When SrPtCu (Imma) is calculated with DFT-r2SCAN, the hyperbolic bandwidth is 0.00 eV and the average interband contribution to Im(ε) in the 800–2500 nm range is 37.

When monoclinic UOIBr (#7) is calculated with r²SCAN+rVV10, the mean Bader atomic volume of uranium is 18.3 Å³, the mean Bader atomic volume of oxygen is 11.6 Å³, the mean Bader atomic volume of iodine is 39.7 Å³ and the mean Bader atomic volume of bromine is 33.6 Å³.